single Al antisite atom on the Ru sublattice, 1.3 Å beneath the Al-terminated (100) surface of RuAl by BEEF-vdW on rescaled rev-vdW-DF2 geometries (remark: the same calculation in rev-vdW-DF2 missed its lab check on pure metals) → E_sub (Al replacing Ru, solid Al and Ru as references) 1.12 eV, solute segregation energy (zero at the corresponding site 4.3 Å deep, negative where this site is more stable) 0.94 eV
Cu in place of one Si atom 0.6 Å below the Si-terminated hexagonal MoSi2(10-11) surface by rev-vdW-DF2 (remark: this method missed its lab check on pure metals) → E_sub (Cu replacing Si, solid Cu and Si as references) 0.91 eV, solute segregation energy (zero at the corresponding site 4.5 Å deep, negative where this site is more stable) -0.18 eV
F in place of one Si atom in the top plane of the Si-terminated C49-TiSi2(021) surface, axes a < c < b, F relaxes off the site by rev-vdW-DF2 (remark: this method missed its lab check on pure metals; the real surface would probably be partly covered by its own adatoms) → substitutional formation energy E_f (μ_F from gaseous HF minus 1/2 H2, μ_Si from bulk solid Si) -1.27 eV, solute segregation energy (zero at the corresponding site 5.4 Å deep, negative where this site is more stable) -2.94 eV
H-doped Rh(111) (one substitutional H in the topmost layer), H sits at the side of the vacancy, whose formation is included by r²SCAN+rVV10 on rescaled rev-vdW-DF2 geometries (remark: the same calculation in rev-vdW-DF2 missed its lab check on pure metals; the slab may have a lower magnetic state) → substitution energy (H taken from gaseous ½ H2, Rh returned to solid Rh) 0.84 eV, solute segregation energy (zero at the corresponding site 4.3 Å deep, negative where this site is more stable) -1.07 eV
S_Si defect 2.5 Å beneath the Ni/Si-terminated (111) surface of NiSi, crystal axes b, a, c in order of increasing length by rev-vdW-DF2 (remark: this method missed its lab check on pure metals) → S-for-Si substitutional energy with μ(S) = E(H2S, gas) − E(H2, gas) and μ(Si) = E(solid Si) per atom 0.82 eV, solute segregation energy (zero at the corresponding site 4.9 Å deep, negative where this site is more stable) 0.00 eV
single tungsten solute atom on a substitutional site 4.6 Å below the (100) surface of molybdenum by RPBE on rescaled rev-vdW-DF2 geometries (remark: the same calculation in rev-vdW-DF2 missed its lab check on pure metals) → E_sub (W replacing Mo, solid W and Mo as references) 0.02 eV
single nickel solute atom on a substitutional site 2.2 Å below the (110) surface of tungsten by RPBE on rescaled rev-vdW-DF2 geometries (remark: the same calculation in rev-vdW-DF2 missed its lab check on pure metals) → E_sub (Ni replacing W, vs. solid W and FM solid Ni) 0.93 eV, solute segregation energy (zero at the corresponding site 4.4 Å deep, negative where this site is more stable) -0.11 eV
Co/Si-terminated CoSi2(110) with one outermost Co atom replaced by Br, off-site relaxation of Br by rev-vdW-DF2 (remark: this method missed its lab check on pure metals) → energy to replace cobalt with bromine, using ferromagnetic solid cobalt and gas-phase HBr minus ½ H2 as reservoirs -0.06 eV, solute segregation energy (zero at the corresponding site 3.8 Å deep, negative where this site is more stable) -4.10 eV
Mo in place of one Ta atom 3.3 Å below the Si-terminated TaSi2(10-12) surface by r²SCAN+rVV10 on rescaled rev-vdW-DF2 geometries (remark: the same calculation in rev-vdW-DF2 missed its lab check on pure metals) → E_sub (Mo replacing Ta, solid Mo and Ta as references) 0.16 eV, solute segregation energy (zero at the corresponding site 4.2 Å deep, negative where this site is more stable) -0.04 eV
single antimony solute atom on a substitutional site 2.1 Å below the (111) surface of copper by BEEF-vdW on rescaled rev-vdW-DF2 geometries (remark: the same calculation in rev-vdW-DF2 missed its lab check on pure metals) → E_form(Sb_Cu) with respect to SbH3(g) − 3/2 H2(g) and solid Cu -0.70 eV, solute segregation energy (zero at the corresponding site 4.1 Å deep, negative where this site is more stable) 0.03 eV
single Mn_Ir defect on a site 2.2 Å under the stepped (211) surface of Ir by rev-vdW-DF2 (remark: this method missed its lab check on pure metals; its moment differs between functionals, so its structure may too) → ΔE_subst with atomic Mn(g) as source and Ir(s) as sink -4.75 eV, solute segregation energy (zero at the corresponding site 4.6 Å deep, negative where this site is more stable) -0.31 eV
one W atom replacing one Sc atom 2.6 Å under the Sc-terminated (010) face of ScSi, axes c < a < b by RPBE on rescaled rev-vdW-DF2 geometries (remark: the same calculation in rev-vdW-DF2 missed its lab check on pure metals; run without spin, though it may be magnetic) → E_sub (W replacing Sc, solid W and Sc as references) 2.17 eV
one Ga atom replacing one Si atom 1.4 Å under the Si-terminated (111) face of NiSi2 by RPBE on rescaled rev-vdW-DF2 geometries (remark: the same calculation in rev-vdW-DF2 missed its lab check on pure metals) → E_form(Ga_Si) with respect to GaH3(g) − 3/2 H2(g) and solid Si -1.08 eV, solute segregation energy (zero at the corresponding site 4.6 Å deep, negative where this site is more stable) 0.26 eV
single hafnium solute atom on a substitutional site 3.0 Å below the (10-10) surface of ruthenium by RPBE on rescaled rev-vdW-DF2 geometries (remark: the same calculation in rev-vdW-DF2 missed its lab check on pure metals) → E_sub (Hf replacing Ru, solid Hf and Ru as references) -0.88 eV, solute segregation energy (zero at the corresponding site 4.6 Å deep, negative where this site is more stable) -0.22 eV
Mo-doped Pt(111) (one substitutional Mo in the topmost layer) by rev-vdW-DF2 (remark: this method missed its lab check on pure metals) → E_sub (Mo replacing Pt, solid Mo and Pt as references) -0.82 eV, solute segregation energy (zero at the corresponding site 4.6 Å deep, negative where this site is more stable) 1.00 eV
Mg-doped Al(111) (one substitutional Mg in the topmost layer) by rev-vdW-DF2 (remark: this method missed its lab check on pure metals) → E_sub (Mg replacing Al, solid Mg and Al as references) -0.23 eV, solute segregation energy (zero at the corresponding site 4.7 Å deep, negative where this site is more stable) -0.29 eV